aqueous cleavage of the Si-O bond of SiH(OSiH3)2-OSiH3 (a cluster model of hydrogen silsesquioxane) by water (helped by H3PO4), 1 M etchant, 3 more waters treated explicitly, associative channel; ωB97M-V/SMD//B3LYP-D4 (remark: this method missed its lab check); electronic energy of the reactant complex relative to the isolated reactants -37.8 kJ/mol; TS1 electronic energy relative to the free reactants (Si-O bond forms) -10.6 kJ/mol; ΔE_el(separated reactants → intermediate adduct) -12.6 kJ/mol; TS2 electronic energy referenced to the free reactants (Si-O bond-breaking step involving 2 H transfers) 23.5 kJ/mol; ΔE_elec of the product complex vs. separated reactants -29.6 kJ/mol
oxidation of the Si–Ge bond in the SiGe cluster model SiH(OH)2-GeH3 by H2O2 in aqueous solution, 3 more waters included explicitly, 1 mol dm⁻³ etchant, oxidation proceeds stepwise; ωB97M-V/SMD//B3LYP-D4 (remark: this method missed its lab check); electronic energy of the reactant complex relative to the isolated reactants -40.9 kJ/mol; electronic energy of the first transition structure (Si–O formation accompanied by H transfer) measured from the reactants at infinite separation 15.4 kJ/mol; electronic energy of INT1 (adduct) relative to the isolated reactants 13.9 kJ/mol; second-step (2 H transfers) transition-state electronic energy relative to the reactants at infinite separation 18.9 kJ/mol; relative electronic energy of the second intermediate (adduct, separated reactants set to zero) -11.4 kJ/mol; electronic energy of the third transition state relative to the separated reactants (Ge-O forms, Si-Ge breaks, O-O breaks and H transfer) 35.3 kJ/mol
Ge-H oxidation of Ge(GeH3)F2-H (Ge cluster model) by CH3COOOH(aq), oxidation in a single elementary step, 1 molar etchant, 3 more waters included explicitly; ωB97M-V/SMD//B3LYP-D4 (remark: this method missed its lab check); electronic energy of the reactant complex relative to the isolated reactants -31.8 kJ/mol; ΔE_elec of the product complex vs. separated reactants -431.1 kJ/mol
the aqueous cleavage of the Ge-H bond of Ge(SiH3)(OH)2-H (a cluster model of SiGe) by water, 3 further explicit waters, in pure water, associative path; ωB97M-V/SMD//B3LYP-D4 (remark: this method missed its lab check); electronic energy of the reactant complex relative to the isolated reactants -37.7 kJ/mol; relative electronic energy of TS1 (Ge–O formation and 2 H transfers, separated reactants taken as zero) 45.6 kJ/mol; ΔE_el(separated reactants → intermediate adduct) 40.9 kJ/mol; ΔE_el(TS2, Ge–H cleavage + H transfer) vs. separated reactants 101.6 kJ/mol; ΔE_elec of the product complex vs. separated reactants -30.9 kJ/mol